Calculated properties

Within r2SCAN+rVV10, a surface O atom (bonded to 2 Hf; accepting an H bond from N; 0.7 Å below the adsorbate-free surface's top heavy atom) beside reacted Sn(NMe2)4 (turned into C8H25N4Sn (with H from the slab, on Hf and O)) on hydroxylated monoclinic HfO2(-111), with 2.3 terminal OH and 2.3 bridging OH per nm² (coverage 0.76 per nm²) (remark: other products may be lower) is found to have a shortest O–Hf bond of 2.00 angstrom, a longest O–Hf bond length of 2.01 angstrom and an accepted H-bond length (H···acceptor, N donor) of 1.76 angstrom.